DFT results

α-cristobalite SiO2(101) with a single-silanol density of 4.9 nm⁻², band of the torsion of OH bonded to Hf (one mode per cell) at the reacting site before the step Hf-O-H* + ZrCl4 → Hf-O-ZrCl3* + HCl (earlier: HfCl4 binds at O-H and loses Cl as HCl, then H2O replaces the grafted group's Cl with OH, releasing HCl (three times)), 1.6 nm² cell by DFT (PBEsol) (remark: not checked against measurements; less sure, as it couples to atoms that were held; rough, from few k-points) -> integrated IR absorption intensity per cell, summed over both in-plane polarisations 10 km/mol
otherwise clean Si(001)-2×1, with its top layer of Ge, band of the antisymmetric Ge-Si stretch of SiH bonded to two Ge and Si (mixed with the motion of the slab's own bonds; one mode per cell) at the reacting site after the step SiH2* → SiH* + H* (bridging neighbouring atoms of two dimers in one row (Ge and Ge)), 2.4 nm² cell by DFT (PBEsol) (remark: not checked against measurements; the product may have lower forms; rough, from few k-points) -> integrated IR absorption intensity per cell, summed over both in-plane polarisations 98 km/mol